DFT results

1. MgBr2 (space group R-3m): PBEsol+D3(BJ) frequency of the lowest Γ-point optical mode (negative values denote imaginary frequencies) 97.06 cm-1
2. Ca2Ag3Au3Ga4 (space group Imm2): r²SCAN N(E) within ~0.4 eV of E_F 0.318 states/eV per atom, highest Γ-point phonon frequency of the simulation cell 226.1 cm-1, excess enthalpy over a mechanical mixture of Cmmm CaAg₃Ga₂ and Cmmm CaAu₃Ga₂ -24.63 meV per atom
3. MoNb₃ (space group No. 63): HSE06 (remark: doubtful: it includes the strain energy of another functional's geometry) E_f -0.05 eV atom⁻¹
4. SnZr₃ (space group No. 221): HSE06 (remark: doubtful: the k-mesh, or the interpolation on it, may be too coarse) N(E) within ~0.2 eV of E_F 0.905 states/eV per atom, mean Fermi velocity ⟨v_F⟩ 2.955 10⁵ m/s
5. Al₄CuCoTi₄ (space group No. 38): HSE06 volume per atom 14.7 A^3/atom
6. Sb₂Se₃S (space group No. 8): rVV10 G_Hill 10.63 GPa, Young's modulus (Voigt–Reuss–Hill average) 28.08 GPa, highest Γ-point phonon frequency of the simulation cell 295.7 cm-1, excess enthalpy over a mechanical mixture of C2/m SbSe₂ and C2/m SbS₂ -6.667 meV per atom, Voigt-Reuss-Hill Poisson ratio ν_VRH 0.321
7. Al₄AgMg (space group No. 12), +1.6% biaxial strain in the (001) plane: PBEsol volume per atom 17.3 A^3/atom
8. TiScB₄ (space group No. 71): MS0 (remark: doubtful: it includes the strain energy of another functional's geometry) E_f -0.91 eV atom⁻¹